First-principles data

## amorphous In-Ga-Zn oxide (In:Ga:Zn = 2:3:1), defect-free
LAK ΔSCF on r²SCAN geometries results
remark: such values missed their lab check; a learned potential made the glass
highest value over 8 quenched samples of the change in the mean O 1s less In 3d binding-energy difference relative to crystalline In₂O₃: 0.30 eV
1σ scatter of the shift in mean BE(O 1s) − mean BE(In 3d) over 8 quenched structures: 0.09 eV
Δ(mean ΔBE O 1s − Zn 2p) vs crystalline ZnO, mean of 8 quenched samples: -0.26 eV
change in the mean O 1s − Zn 2p binding-energy difference relative to crystalline ZnO, lowest of 8 quenched samples: -0.47 eV
highest value over 8 quenched samples of the change in the mean O 1s less Zn 2p binding-energy difference relative to crystalline ZnO: -0.10 eV
1σ scatter of the shift in mean BE(O 1s) − mean BE(Zn 2p) over 8 quenched structures: 0.13 eV

## amorphous multicomponent oxide with In, Ga and Zn cations in a mole ratio of 1:1:2, pristine structure from quench run 7
LAK ΔSCF on r²SCAN geometries results
remark: such values missed their lab check; a learned potential made the glass
change in the site-averaged binding-energy spacing ΔE_B(O 1s − In 3d) on going from crystalline In₂O₃ to the sample: 0.11 eV
average O 1s − Ga 2p core-level binding energy difference minus that of crystalline β-Ga₂O₃: -0.28 eV
change in the site-averaged binding-energy spacing ΔE_B(O 1s − Zn 2p) on going from crystalline ZnO to the sample: -0.34 eV